crystal & case & theory & remark & shift of the vacuum level from the unmodified surface, relative to the potential deep in the slab [eV] \\
\hline
initially bare Si0.5Ge0.5(100), with buckled dimers (p(2×2)), after adsorbing 13.1 F per nm² & 1.23 nm² surface cell & RPBE//r²SCAN+rVV10 & a rebuilt layer, which a real surface needn't reach; one random arrangement of the alloy; r2SCAN+rVV10 missed its lab check on level shifts & 1.22 \\
(0001) surface of GaN, three quarters of its topmost gallium atoms capped by OH and the remainder by H$_{2}$O, after exchanging 1.0 OH per square nanometer for bromine & 1.05 nm² surface cell & HSE06//r²SCAN+rVV10 & the polar slab has an unscreened field; the starting surface has a lower form & 0.11 \\
originally bare rutile-type TiO$_{2}$(110) slab with 3.5 O nm⁻² removed and 2 Br added in place of each & 1.15 nm² surface cell & RPBE//r²SCAN+rVV10 & sensitive to the slab's thickness & 0.84 \\
HCl-adsorbed MgO(100) (surface density 11.4 HCl nm⁻², no preadsorbed species) & 1.41 nm² surface cell & HSE06//r²SCAN+rVV10 & a rebuilt layer, which a real surface needn't reach & 3.12 \\
Si(110):H with one H on every top-layer Si atom, after uptake of 0.8 HCl per nm² & 1.25 nm² surface cell & HSE06//r²SCAN+rVV10 & a rebuilt layer, which a real surface needn't reach; r2SCAN+rVV10 missed its lab check on level shifts & 0.22 \\
hydroxylated monoclinic HfO$_{2}$(001) surface bearing 7.6 bridging OH/nm², after 3.8 OH/nm² were substituted by Cl & 1.05 nm² surface cell & rev-vdW-DF2//r²SCAN+rVV10 & - & 0.80 \\
initially bare wurtzite ZnO(10$\bar{1}$0) after replacing 8.9 O per nm² by 2 F apiece & 1.34 nm² surface cell & rev-vdW-DF2//r²SCAN+rVV10 & - & 1.67 \\
initially uncovered monoclinic-phase ZrO$_{2}$ ($\bar{1}$11) facet following adsorption of 3.0 HCl per square nanometre & 1.33 nm² surface cell & HSE06//r²SCAN+rVV10 & - & 0.55 \\